Formula  Symmetry  System  experiment  Theory  Remark  Result
Y3Rh2AgIn3  #189  -  -  PET-OMAD-S (machine-learned potential)  -  bulk modulus 91 GPa
Lu2MoO6  I-42m  -  -  HSE06  -  calculated widest gap near the Fermi level 5.055 eV; calculated gap between filled and empty levels 5.055 eV
Sc2AuAl3  #194  (10-10) facet, 9.3 Å thick film  -  HSE06  -  work function 3.49 eV
EuFCl  P4/nmm  (100) surface, 8.0 Å film  -  HSEsol  -  largest spin moment on one atom 6.739 μB
HfZrCoSi2  #119  (100) facet, 7.6 Å thick film  -  HSE06  -  calculated band gap 0.00 eV
HfTi2Se6  #162  2D sheet, 1L nanosheet  -  rVV10  -  cleavage energy 0.42 J/m2
Ca4BiTe2I  #139  (100) facet, 12.7 Å thick film  -  r2SCAN  -  ionization energy 4.23 eV
Hf4ZrRh  #123  Y(Hf) center (12-fold site), with 6.25% yttrium  -  SOGGA  -  density of states within about 0.4 eV of the Fermi level 1.100 states/eV per atom
BiTaO4  P-1  C substituting for O (site 2 of 8), 6.25% C  -  HSE06  doubtful: two programs disagree under PBEsol  largest spin moment on one atom 1.151 μB
NaRuBi2O6  #14  -  -  r2SCAN  not the ground state  volume 13.5 Å³/atom
CoCu2Al  C2/m  (010) surface, 6.7 Å film  -  HSE06  -  calculated band gap 0.00 eV
alpha-quartz GeO2  #152  Mo(Ge) center, substituted fraction x = 1/9  -  LAK  -  net spin moment of the cell 2 μB; largest spin moment on one atom 1.615 μB
Mn2AgAl3  #123  neutral Ag(Al) center (next to 4 Ag, 4 Al and 4 Mn), supercell of 24 atoms  -  r²SCAN+rVV10  -  density of states within about 0.4 eV of the Fermi level 0.440 states/eV per atom; spin polarisation near the Fermi level -18.52 %; net spin moment of the cell 21.64 μB; largest spin moment on one atom 2.936 μB
CrRu3  #187  Mo(Cr) center, substituted fraction x = 1/9  -  PBEsol  -  substitution energy -0.06 eV
NaCl-type NpSb  -  (001) facet, 15.3 Å thick film  -  r2SCAN  -  density of states within about 0.2 eV of the Fermi level 1.045 states/eV per atom; spin polarisation near the Fermi level 96.71 %; largest spin moment on one atom 3.815 μB
ordered In0.75Ga0.25Se  #25  Hg(Ga) center, substituted fraction x = 1/4  -  B3LYP  -  calculated widest gap near the Fermi level 0.726 eV; calculated gap between filled and empty levels 0.000 eV
Pb3Sn2S3Se2  #8  Sb(Se) center (next to 6 Pb), substituted fraction x = 1/6  -  WC  -  calculated gap between filled and empty levels 0.000 eV
orthorhombic Co2Si  -  Li(Si) center, substituted fraction x = 1/8  -  r2SCAN  -  lattice constant a 4.857 Å; lattice constant b 3.709 Å; lattice constant c 7.017 Å; mean distance from the doped site to its 10 nearest neighbours 2.421 Å; change in volume per atom 0.868 %
BaAu3In3  Pmmn  -  -  optB88-vdW  -  volume 25.3 Å³/atom
LaRhSn5  #123  -  -  PBEsol  -  density of states within about 0.4 eV of the Fermi level 0.485 states/eV per atom
Ni2AgAl3  #156  (11-20) facet, 5.6 Å thick film  -  PBEsol  -  calculated band gap 0.00 eV
SrCa8Bi6  R-3  (10-11) surface, 14.8 Å film  -  HISS+SOC  -  electron affinity 2.70 eV
MgLa2Zn3In4  #21  Ag(In) center (site 2 of 3), substituted fraction x = 1/12  -  LDA  -  density of states within about 0.4 eV of the Fermi level 0.368 states/eV per atom
HfTaGe  I4/mmm  Si substituting for Ge, 1 in 10  -  r2SCAN  -  density of states within about 0.4 eV of the Fermi level 0.416 states/eV per atom
Ag4Mn3Te8  #166  Cr(Mn) center, substituted fraction x = 1/6  -  r²SCAN+rVV10  -  density of states within about 0.4 eV of the Fermi level 0.472 states/eV per atom; spin polarisation near the Fermi level 40.15 %; net spin moment of the cell 20.79 μB; largest spin moment on one atom 4.122 μB
SnS2  #227  -  SnS2 (P-3m1): band gap = 2.2 eV (n-type)  PBEsol+D3(BJ)  -  calculated widest gap near the Fermi level 1.207 eV; calculated gap between filled and empty levels 1.207 eV
Hf3Cr2FeAu3Si6  #22  -  -  r2SCAN  -  calculated band gap 0.00 eV
Mg2PtAg3O6  #12  -  -  MACE-MPA-0 (machine-learned potential)  -  lowest optical phonon at the zone centre (negative if imaginary) 68.07 cm⁻¹
CaMgPd  -  (100)-cut slab, t ≈ 14 Å, outermost Mg atoms replaced with Sn  -  r2SCAN  -  work function 3.99 eV
Mn4CrO8  #12  Ni(Mn) center (site 2 of 3), substituted fraction x = 1/8  -  HSE12s  not the ground state  net spin moment of the cell 33 μB; largest spin moment on one atom 4.394 μB
RhCu2  #164  (0001) facet, 6.3 Å thick film  -  HSE12s  -  calculated band gap 0.00 eV
Cs2NaMnH6  P-3m1  neutral Cs vacancy, 30-atom cell, from the pure elements  -  r2SCAN  -  formation energy 1.35 eV